Computed values

compound, system, theory, remark, result
theta-aluminum oxide, "C atom occupying an O lattice site, on the 4i (0.5, 0, 0.76) site", HSE06, further charges may be stable, ZPL position for hole capture by a center of charge -1 3.97 eV; relaxation energy for hole capture in charge state -1 1.45 eV; average phonon energy ⟨ħω⟩ for hole trapping at a defect of charge -1 69 meV; lower bound to the Huang-Rhys S factor for hole capture at a centre in charge state -1 20.9; classical barrier ΔEb for non-radiative hole capture in the -1 charge state 1.09 eV; photoluminescence peak energy for radiative recombination of a valence-band hole with the defect in charge state -1 2.51 eV
apatite-type Ba2FLa3O12Si3(11-21) surface, "top layer F (out of LaOF), then a half-occupied layer of Ba2La4, O, O, 2 O, O, LaO (out of LaOF) and SiO2, from the bulk band edges", r²SCAN, -, electron affinity χ -0.03 eV